{"formula": "Ga vacancy near the buried interface between amorphous SiO2 (top) and amorphous InGaZnO4 (bottom)", "case": "2.6 angstroms inside the InGaZnO4 (amorphous) from interface 1", "xc": "r²SCAN", "remark": "one site in one model; shallow levels aren't counted; the defect moves or rebonds away from this site; includes a wider rearrangement of the stack", "equilibrium trap charge state with E_F at E_v of a-InGaZnO4 [e]": 2, "stable charge q with the Fermi energy at the amorphous InGaZnO4 conduction-band edge [e]": -3}
{"formula": "reactant complex of the gas-phase ligand exchange Cu(dmap)2 + Al(CH3)2Cl → Cu(dmap)Cl + Al(dmap)(CH3)2", "case": "doublet; dmap: 1-dimethylamino-2-propoxide", "xc": "ωB97X-D3(BJ)", "entropy with respect to the infinitely separated reactants (298 K, 1 bar) [J/(mol K)]": -203.7, "sum of Hirshfeld charges on the atoms of the first reactant [e]": 0.32, "integrated spin density on the atoms of reactant 1": 1.00}